crystal  space group  theory  result
Y₃InO  P6₃/mmc, No. 194  r²SCAN  minimum yttrium–oxygen bond distance d_min 2.41 Å; minimum yttrium–indium bond distance d_min 3.39 Å
Sr₂YGaCr₂O₇  Ima2, No. 46  r2SCAN+U  minimum gallium–oxygen bond distance d_min 1.83 Å; minimum chromium–oxygen bond distance d_min 1.96 Å; minimum yttrium–oxygen bond distance d_min 2.30 Å; minimum strontium–oxygen bond distance d_min 2.46 Å
RbCuAuSe₂  Cmme, No. 67  r2SCAN+rVV10  minimum copper–selenium bond distance d_min 2.41 Å; minimum gold–selenium bond distance d_min 2.44 Å; minimum rubidium–selenium bond distance d_min 3.49 Å
CaAsP  Pm, No. 6  r²SCAN  minimum arsenic–phosphorus bond distance d_min 2.38 Å; minimum calcium–phosphorus bond distance d_min 2.99 Å; minimum calcium–arsenic bond distance d_min 3.00 Å
Sc₃GaCN  P3̄m1, No. 164  r²SCAN  minimum scandium–carbon bond distance d_min 2.21 Å; minimum scandium–nitrogen bond distance d_min 2.22 Å; minimum scandium–gallium bond distance d_min 2.98 Å
RbTlPaBr₆  P3̄1c, No. 163  r2SCAN+rVV10  minimum protactinium–bromine bond distance d_min 2.81 Å; minimum thallium–bromine bond distance d_min 3.30 Å; minimum rubidium–bromine bond distance d_min 3.41 Å
PrTl₃  Pm3̄m, No. 221  r²SCAN  minimum praseodymium–thallium bond distance d_min 3.41 Å
Ce₂O₂IBr  P4mm, No. 99  r2SCAN+U  minimum cerium–oxygen bond distance d_min 2.36 Å; minimum cerium–bromine bond distance d_min 3.29 Å; minimum cerium–iodine bond distance d_min 3.46 Å